Calculations on Mo at the Nb position (site 3 of 3) in Nb5V (space group C2/m, monoclinic) (sublattice concentration 1/20) with HISS (remark: doubtful: it relaxed to a cell whose proportions differ from the given one's by over 8%) yield a density of states within about 0.4 eV of the Fermi level of 0.968 states/eV per atom.
Calculations on a neutral O interstitial defect in ScCoPdZn (space group F-43m, cubic) (32 atoms per supercell) with HSE yield a density of states within about 0.4 eV of the Fermi level of 0.280 states/eV per atom.
With SCAN+rVV10, we obtain for Cu at the Ag position in YAgAl (space group P3m1, trigonal) (sublattice concentration 1/18) a density of states within about 0.4 eV of the Fermi level of 0.534 states/eV per atom.
Calculations on Fe at the Ir position (4-fold site) in Sr2MgIr3Sb4 (space group C222, orthorhombic) (sublattice concentration 1/9) with r²SCAN+rVV10 yield a density of states within about 0.4 eV of the Fermi level of 0.434 states/eV per atom, a spin polarisation near the Fermi level of -6.07 %, a net spin moment of the cell of 3.263 μB and a largest spin moment on one atom of 3.110 μB.
With r²SCAN+SOC, we obtain for a neutral Ca interstitial in Ca2Cu3ZnGe4 (space group P-4m2) (30-atom cell) a density of states within about 0.4 eV of the Fermi level of 0.290 states/eV per atom.
Calculations on NbMoRuC (space group P-6m2, hexagonal) with r²SCAN yield a density of states within about 0.4 eV of the Fermi level of 0.590 states/eV per atom.
Calculations on La at the Gd position in GdSn3 (space group P4/mmm, tetragonal) (sublattice concentration 1/8) with GGA-PBEsol yield a density of states within about 0.4 eV of the Fermi level of 0.807 states/eV per atom, a spin polarisation near the Fermi level of -5.45 %, a net spin moment of the cell of 6.786 μB and a largest spin moment on one atom of 6.968 μB.
Calculations on Hf2NiAs (space group P21/m) with HSE yield a density of states within about 0.4 eV of the Fermi level of 0.428 states/eV per atom.